First-principles data

Compound	Symmetry	System	Theory	Remark	E_form [eV]
CaMg₄Ag₂	P4₂/mnm	neutral vacant Ca site (VCa), vs. pure elements, 28 atoms/cell	r2SCAN meta-GGA	-	2.58
CsLaIn₂Br₆	R3	neutral vacant Cs site (VCs), vs. pure elements, 40 atoms/cell	rVV10	doubtful: it includes the strain energy of another functional's geometry	3.62
AgHg₂GaSe₄	I4̄2m	neutral vacant Hg site (VHg), vs. pure elements, 32 atoms/cell	WC	doubtful: it includes the strain energy of another functional's geometry	1.95
MgLaCu₂Ga₂	C2/m	neutral vacant La site (VLa), vs. pure elements, 24 atoms/cell	PET-MAD-S 1.6 (machine-learned potential)	-	3.58
LiSr2Fe2N3	C2/c	neutral N vacancy (3-fold site), 32-atom cell, from the pure elements	vdW-DF	doubtful: it includes the strain energy of another functional's geometry	3.18
InGa₃As₃Sb	Amm2	neutral Cu interstitial (Cuᵢ), vs. pure elements, 32 atoms/cell	r2SCAN meta-GGA	doubtful	1.92
Y6ScGaN8	P2/m	neutral N vacancy (site 1 of 4), 32-atom cell, from the pure elements	r²SCAN+SOC	-	3.10
Ta₃WS₆Te₂	P1	neutral vacant S site (VS) (site 4 of 6), vs. pure elements, 24 atoms/cell	rev-vdW-DF2	doubtful: it includes the strain energy of another functional's geometry	3.44
defect chalcopyrite HgGa2S4	I-4	neutral S interstitial, 35-atom cell, from the pure elements	r2SCAN meta-GGA	-	1.74
Ru2Cl5I	Amm2	neutral Cl vacancy (site 1 of 3), 32-atom cell, from the pure elements	HSE06+D3(BJ)	doubtful: it includes the strain energy of another functional's geometry	2.24
Cu3Sn	I4/mmm	neutral C interstitial, 32-atom cell, Sn-rich	PET-OMat-S (machine-learned potential)	-	2.77
2H-WS₂	-	neutral vacant W site (VW), 24-atom cell, W-rich growth conditions	rev-vdW-DF2	-	6.22
Sc₂FeAg	P4/mmm	neutral Ag-on-Sc antisite defect (AgSc), vs. pure elements, 32 atoms/cell	r²SCAN+rVV10	-	1.42
BaPbO3	Imma	neutral Pb-on-Ba antisite, 30-atom cell, from the pure elements	PET-OMAD-S (machine-learned potential)	-	3.98
Nb₅Mo₄Cu	P4/mmm	neutral vacant Mo site (VMo) (8-fold site), vs. pure elements, 40 atoms/cell	r²SCAN+SOC	doubtful: it includes the strain energy of another functional's geometry	3.05
MnCoAl₁₂	Amm2	neutral vacant Al site (VAl) (next to 10 Al and 1 Co), vs. pure elements, 28 atoms/cell	BLYP	doubtful: it includes the strain energy of another functional's geometry	-0.61
CaPd₂GeSi	P4/nmm	neutral Pd-on-Ca antisite defect (PdCa), vs. pure elements, 30 atoms/cell	optB88-vdW	doubtful: it includes the strain energy of another functional's geometry	2.50
Bi₅S₇	C2/m	neutral vacant S site (VS) (site 3 of 4), 36-atom cell, S-rich growth conditions	DFT-LDA	doubtful: it includes the strain energy of another functional's geometry	1.30
Pb₈S₄Se₃Te	P1̄	neutral Te-on-S antisite defect (TeS) (site 1 of 2), vs. pure elements, 32 atoms/cell	DFT-LDA	doubtful: it includes the strain energy of another functional's geometry	0.54
NbPd₉Al₂	P4/mmm	neutral vacant Al site (VAl), vs. pure elements, 48 atoms/cell	r2SCAN meta-GGA	-	3.66
InGaAl₄Sb₆	P1	neutral Sb-on-Al antisite defect (SbAl) (site 2 of 4), vs. pure elements, 24 atoms/cell	PET-OMat-S (machine-learned potential)	-	1.37
Zn8SSe7	Cm	neutral Se vacancy (site 3 of 5), 32-atom cell, from the pure elements	DFT-LDA	doubtful: it includes the strain energy of another functional's geometry	4.00
Cs₃MnCl₅	I4/mcm	neutral vacant Cl site (VCl) (next to 6 Cs), vs. pure elements, 36 atoms/cell	HSE06 hybrid DFT	doubtful: it includes the strain energy of another functional's geometry	4.52
Zr₄AgZn	P4/mmm	neutral vacant Zr site (VZr) (13-fold site), vs. pure elements, 24 atoms/cell	r²SCAN+D3(BJ)-ATM+SOC	doubtful: it includes the strain energy of another functional's geometry	2.74